[ωB97M-V//ωB97X-D3(BJ)] gaseous Si(NsBu2), name: (di-sec-butylamido)silicon (remark: not checked against measurements): ionisation energy (vertical) = 5.90 eV, ionization energy (adiabatic) = 5.58 eV
[PBE0-D3(BJ)//ωB97X-D3(BJ)] gaseous TiCp(NMe2), name: (cyclopentadienyl)(dimethylamido)titanium (remark: not checked against measurements): ionisation energy (vertical) = 5.83 eV, adiabatic ionisation energy to the rearranged cation = 5.57 eV
[r2SCAN-D4//ωB97X-D3(BJ)] gaseous SeOCl, name: chlorooxoselenium (remark: not checked against measurements): ionisation energy (vertical) = 9.62 eV, ionization energy (adiabatic) = 9.57 eV, VEA = 1.60 eV
[ωB97M-V//ωB97X-D3(BJ)] gaseous BOBr, name: bromooxoboron (remark: not checked against measurements): ionisation energy (vertical) = 12.12 eV, ionization energy (adiabatic) = 12.03 eV, EA_ad = 0.38 eV, anion vertical detachment energy = 2.14 eV
[B2GP-PLYP-D3(BJ)//ωB97X-D3(BJ)] gaseous GaBr3(SMe2), name: tribromo(dimethyl sulfide)gallium (remark: not checked against measurements): ionisation energy (vertical) = 10.04 eV, ionization energy (adiabatic) = 9.28 eV, electron affinity (adiabatic, anion in loosely held pieces) = 1.06 eV, negative-ion vertical detachment energy (ion made up of loosely held fragments) = 3.32 eV
[B2GP-PLYP-D3(BJ)//ωB97X-D3(BJ)] gaseous VBr, name: vanadium monobromide (remark: not checked against measurements; not a one-electron transition, so may not be a spectrum's first strong band): ionisation energy (vertical) = 7.38 eV
[ωB97M-V//ωB97X-D3(BJ)] gaseous Si(NH2)4, name: tetraaminosilane (remark: not checked against measurements): ionisation energy (vertical) = 9.16 eV, ionization energy (adiabatic) = 8.48 eV
[r2SCAN-D4//ωB97X-D3(BJ)] gaseous PF2Br, name: bromodifluorophosphine (remark: this method's mean absolute error is over its lab check's limit): ionisation energy (vertical) = 10.67 eV